Computed values

Calculations on the band of the C-C stretch of CH bonded to two C and Ru (the lower in wavenumber of 2 such; one mode per cell) at the reacting site before the step O-Ru(C5H5)* + HCOOH → O-Ru(O2CH)* + CpH (earlier: RuCp2 binds at O-H and loses Cp as CpH) on hydroxylated (101) face of α-cristobalite SiO2 with 4.9 OH nm⁻² present as single silanols (cell covering 1.6 square nanometres) with rev-vdW-DF2 (remark: not checked against measurements) yield an infrared band strength per cell for out-of-plane polarisation of 5.3 km/mol.
With rev-vdW-DF2, we obtain for the band of the bend of NH bonded to C and Si (mixed with the antisymmetric deformation of CH3 bonded to C; the higher in wavenumber of 2 such; one mode per cell) at the reacting site before the step O-H* + O-SiH2(NHtBu)* → (O)2SiH2* + tBuNH2 (earlier: SiH2(NHtBu)2 binds at O-H and loses NHtBu as tBuNH2) on amorphous InGaZnO4 surface model (OH coverage = 6.9 nm⁻²) (cell covering 1.2 square nanometres) (remark: not checked against measurements; one small patch, and a learned potential made the glass) an infrared band strength per cell for out-of-plane polarisation of 0.2 km/mol.
Calculations on the band of the Al-N stretch of N bonded to Al and two C (one mode per cell) at the reacting site after the step Hf(NMe2)4 → Hf(NMe2)3* + NMe2* on pristine AlN(10-10) (cell covering 0.9 square nanometres) with rev-vdW-DF2 (remark: not checked against measurements; the product may have lower forms; less sure, as it couples to atoms that were held) yield an infrared band strength per cell for out-of-plane polarisation of 2.1 km/mol.
With GGA-PBEsol, we obtain for the band of the bend of CH bonded to two C and Ir (mixed with the C-C stretch of CH bonded to two C and Ir; the 2nd highest in wavenumber of 5 such; 2 modes per cell) at the reacting site before the step C5H5* + H* → CpH (earlier: CpH dissociates at a bond to H) on clean Ir(111) (cell covering 1.0 square nanometres) (remark: not checked against measurements) an infrared band strength per cell for out-of-plane polarisation of 0.0 km/mol.
Calculations on the band of the bend of CH bonded to two C and three Mo (mixed with the C-C stretch of C bonded to three C and Mo; the 4th highest in wavenumber of 4 such; one mode per cell) at the reacting site after the step Pt(MeCp)Me3 → Pt(MeCp)Me2* + Me* on clean Mo(110) (cell covering 1.1 square nanometres) with rev-vdW-DF2 (remark: not checked against measurements; other bonds also changed, which the equation doesn't show; the product may have lower forms) yield an infrared band strength per cell for out-of-plane polarisation of 0.2 km/mol.
Calculations on the band of the umbrella of CH3 bonded to Si (one mode per cell) at the reacting site before the step Cl* + SiMe3* → SiMe3Cl (earlier: SiMe3Cl dissociates at its bond to Cl) on bare Ru(0001) (1.0 nm² cell) with rev-vdW-DF2 (remark: not checked against measurements) yield an infrared band strength per cell for out-of-plane polarisation of 0.8 km/mol.
Calculations on the band of the Hf-Cl stretch of Cl bonded to Hf (one mode per cell) at the reacting site after the step MoCl5 → MoCl4* + Cl* on (-111)-oriented monoclinic HfO2 with a bare surface (cell covering 1.3 square nanometres) with GGA-PBEsol (remark: not checked against measurements; the product may have lower forms; less sure, as it couples to atoms that were held) yield an infrared band strength per cell for out-of-plane polarisation of 14 km/mol.
Calculations on the band of the Ge-O stretch of OH bonded to Ge (3 modes per cell) at the reacting site before the step O-H* + MoO2Cl2 → O-MoO2Cl* + HCl on Ge(100)-(2×1) with coadsorbed OH and H (one pair per dimer, all OH along one edge of the dimer row) (cell covering 1.3 square nanometres) with GGA-PBEsol (remark: not checked against measurements) yield an infrared band strength per cell for out-of-plane polarisation of 71 km/mol.